Calculated properties

Within SevenNet-0 (machine-learned potential), Ag$_{5}$In (P$\bar{6}$2m, no. 189) is found to have a volume per atom of 18.7 A^3/atom.

Mg$_{2}$GaSi (Amm2, no. 38) was studied in LDA, where its density of electronic states g(E) within roughly 0.2 eV on either side of the Fermi level equals 0.221 states/eV per atom and its Fermi-surface average of v$_{F}$ equals 8.329 10⁵ m/s.

Within CHGNet 0.3.0 (machine-learned potential), tetragonal YC2 (I4/mmm) (remark: without LO-TO splitting) is found to have a highest optical phonon frequency at Γ of 1598 cm-1.

beryllium sulfide (BeS) (P$\bar{3}$m1, no. 164) was studied in HSE06+D3(BJ), where its calculated band gap E$_{g}$ equals 4.51 eV. Measurements on BeS (F-43m) find a band gap of 5.5 eV.